DFT results

According to r2SCAN + T-matrix and Boltzmann transport, a substitutional Nb impurity at the Si site (NbSi) in 4H-SiC (4H, Si(k) site, neutral charge state, 1 unpaired electron, defect concentration 1 × 10²⁰ cm⁻³) (remark: this method missed its lab check; leaves out scattering by the defect's spin or reorientation; rough, as its electronic state depends on the k-points; the force constants are rough) has a phonon thermal conductivity normal to the c-axis at 300 K of 160 W/(m·K) and a c-axis lattice thermal conductivity κ_L at 300 K of 140 W/(m·K). According to HSE06 (partly with r2SCAN force constants) + T-matrix and Boltzmann transport, a substitutional Gd impurity at the In site (GdIn) in rhombohedral GaInZnO4 in R3m (ordered structural model, uncharged defects at 1 × 10²⁶ m⁻³, orientation-averaged) (remark: the same calculation in r2SCAN missed its lab check; the real, disordered material conducts heat much less well) has a lattice thermal conductivity at 300 K with defect scattering from the mass difference only of 23.8 W/(m·K) and a lattice thermal conductivity at 300 K with defect scattering from force-constant changes only of 23.8 W/(m·K). At the PBEsol (partly with r2SCAN force constants) + T-matrix and Boltzmann transport level, interstitial Zn in BN in F-43m (neutral) (remark: the same calculation in r2SCAN missed its lab check; from a small supercell, whose images affect the defect strongly) shows a κ_L at 300 K with 1 × 10¹⁷ defects/cm³ of 860 W/(m·K), a lattice thermal conductivity κ_L (300 K, 1e18 defects/cm³) of 801 W/(m·K), a phonon contribution to the thermal conductivity at 300 K with 1 × 10¹⁹ defects per cm³ of 568 W/(m·K) and a lattice thermal conductivity (LTC) with 1 × 10^20 defects/cm^3 at T = 300 K of 218 W/(m·K).